With GGA-PBEsol, we obtain for V_O^{0} (next to 1 Hf and 2 Zr) in ordered Zr0.5Hf0.25Ti0.25O2 (space group No. 71) (calculated in a cell of 36 atoms) an average outward relaxation of the first-neighbor shell around the defect of 0.002 angstrom and a greatest distance moved by any host atom of 0.073 angstrom.

With r²SCAN, we obtain for V_Si^{0} (next to 3 Ge, 5 Mo and 2 Si) in Mo3GeSi5 (space group No. 42) (calculated in a cell of 27 atoms) an average outward relaxation of the first-neighbor shell around the defect of 0.006 angstrom and a greatest distance moved by any host atom of 0.151 angstrom.

With GGA-PBEsol, we obtain for V_Cl^{0} in PbHCl (space group No. 194) (calculated in a cell of 24 atoms) an average outward relaxation of the first-neighbor shell around the defect of -0.081 angstrom and a greatest distance moved by any host atom of 0.231 angstrom.

Calculations on V_O^{0} (next to 1 Ge and 2 Si) in ordered Ge0.5Si0.5O2 (space group No. 65) (in-plane biaxial strain of +2%, (001)-oriented ({001} in the tetragonal setting), supercell size 24 atoms) with GGA-PBEsol yield an average outward relaxation of the first-neighbor shell around the defect of -0.183 angstrom and a greatest distance moved by any host atom of 0.729 angstrom.

With GGA-PBEsol, we obtain for In_Al^{0} (next to 4 As) in ordered Al0.75In0.25P0.25As0.75 (space group No. 6) (calculated in a cell of 32 atoms) an average outward relaxation of the first-neighbor shell around the defect of 0.140 angstrom and a greatest distance moved by any host atom of 0.143 angstrom.

Calculations on V_Pb^{0} (6-fold site) in Pb3ZrTi2O9 (space group No. 6) (calculated in a cell of 30 atoms) with r²SCAN yield an average outward relaxation of the first-neighbor shell around the defect of 0.260 angstrom and a greatest distance moved by any host atom of 0.676 angstrom.

Calculations on V_In^{0} in ordered In0.5Ga0.5S (space group No. 160) (calculated in a cell of 28 atoms) with PBE+D3(BJ) yield an average outward relaxation of the first-neighbor shell around the defect of -0.465 angstrom and a greatest distance moved by any host atom of 1.740 angstrom.

Calculations on As_P^{0} (site 2 of 3) in Nb6AsP5 (space group No. 5) (calculated in a cell of 36 atoms) with GGA-PBE yield an average outward relaxation of the first-neighbor shell around the defect of 0.043 angstrom and a greatest distance moved by any host atom of 0.049 angstrom.